First-principles data

Zr4N5 (I4/m) was studied in r2SCAN, where its B0 equals 211 GPa. Li10Ba5Ge4SiO20 (I-4) was studied in r2SCAN, where its B0 equals 85 GPa. Within r2SCAN, NaSr4GdAg6(AsO4)6 (P-1) is found to have a B0 of 77 GPa. CaPd2B (P6222) was studied in r2SCAN, where its B0 equals 114 GPa. TiTaCN (P63mc) was studied in r2SCAN, where its B0 equals 312 GPa. Within r2SCAN+rVV10, InGa3Sb3As (P3m1) is found to have a B0 of 57 GPa. D019 Mg0.25Cd0.75 was studied in r2SCAN+rVV10, where its B0 equals 58 GPa. Experimentally, it has a bulk modulus of 40.1 GPa (Voigt average from measured stiffnesses). Sr3SiO5 (P4/ncc) was studied in PBEsol, where its B0 equals 59 GPa. Pt4Pb (P4/m) was studied in PBEsol, where its B0 equals 215 GPa. Within r2SCAN, Pt4CuAl (C2/m) is found to have a B0 of 232 GPa. Within r2SCAN, K2NiF4-type Sr2HfO4 is found to have a B0 of 133 GPa. LaTaNi2Si2 (P63/mmc) was studied in r2SCAN, where its B0 equals 136 GPa. Within PBEsol, Cs2Ni2Cu4P5 (I4/mmm) is found to have a B0 of 52 GPa. Mo3O8 (P21/m) was studied in r2SCAN+U, where its B0 equals 106 GPa. Within r2SCAN+rVV10, Pd6Ge2Bi (P-62c) is found to have a B0 of 152 GPa. NaSn2I5 (Cmcm) was studied in r2SCAN, where its B0 equals 11 GPa. Within r2SCAN, RbCuHfSeS2 (Cmcm) is found to have a B0 of 41 GPa. Within r2SCAN, Ti2Co3Si (P63/mmc) is found to have a B0 of 214 GPa. VWNi2B2 (Pmn21) was studied in r2SCAN, where its B0 equals 308 GPa. Within r2SCAN+U+rVV10, Fe2O(NO3)4 (C2) is found to have a B0 of 29 GPa. Mo3Pd25In4 (P4mm) was studied in r2SCAN, where its B0 equals 183 GPa. Within r2SCAN, Al10Si2O19 (Pm) is found to have a B0 of 125 GPa. In the lab, Al5SiO9.5 (alloy, mullite, Pbam) shows a bulk modulus of 171 GPa (single crystal, 298 K, derived from single-crystal elastic constants, Brillouin spectroscopy). Ca3Ag2Sn2P4 (P-3m1) was studied in r2SCAN+rVV10, where its B0 equals 50 GPa. K2Y2Se3 (R-3m) was studied in r2SCAN+rVV10, where its B0 equals 26 GPa. Ba7Bi2V6O25 (P1) was studied in r2SCAN, where its B0 equals 67 GPa. Within r2SCAN, cubic Sr2FeMoO6 is found to have a B0 of 171 GPa. CsTa2WTeSe3S2 (Pmm2) was studied in r2SCAN, where its B0 equals 29 GPa. Sr4AgO6 (P-1) was studied in r2SCAN, where its B0 equals 83 GPa. SrMn4(PO4)6 (R-3) was studied in r2SCAN+U, where its B0 equals 88 GPa. Na3Al(HPO4)(PO4)(OH) (C2/m) was studied in r2SCAN, where its B0 equals 66 GPa. Hg5Cd5Te2Se2S6 (I-4) was studied in r2SCAN+rVV10, where its B0 equals 53 GPa. Within r2SCAN+U+rVV10, NiMoO4 (Cmcm) is found to have a B0 of 79 GPa.